Calculated properties

CrFCl₂ in Immm, #71 (+1% biaxial strain in the (001) plane) was studied in HSE06, where its mh* (harmonic average over directions) equals 1.821 m_e and its maximum spin magnetic moment on a single atom equals 2.930 μ_B.
Within rev-vdW-DF2, ordered As₂S₁.₅Te₁.₅ in Cm, #8 is found to have a mh* (harmonic average over directions) of 0.296 m_e.
LiAl2TaO6 in R-3 was studied in PBEsol, where its mh* (harmonic average over directions) equals 1.854 m_e.
As₂O₃ in P-42₁c, #114 was studied in vdW-DF-cx, where its mh* (harmonic average over directions) equals 2.053 m_e.
C₉H₅N in P-1, #2 (-1.5% biaxial strain in the (010) plane) was studied in r²SCAN+rVV10 (remark: doubtful), where its mh* (harmonic average over directions) equals 3.211 m_e.
Within WC, rock-salt BaO in Fm-3m is found to have a mh* (harmonic average over directions) of 0.999 m_e.
Within PBEsol, Al₆N₅As in R3, #146 (+1% biaxial strain in the (0001) plane, other dimensions held) is found to have a mh* (harmonic average over directions) of 0.754 m_e, a strain-induced change in total energy of 2.934 meV/atom and a half-trace of the in-plane stress tensor (compression negative) of 3.916 GPa.
Ba₂ZnS₃ in Pnma, #62 (+0.8% biaxial strain in the (001) plane) was studied in PBEsol, where its mh* (harmonic average over directions) equals 0.679 m_e, its strain-induced change in total energy equals 0.846 meV/atom and its half-trace of the in-plane stress tensor (compression negative) equals 0.651 GPa.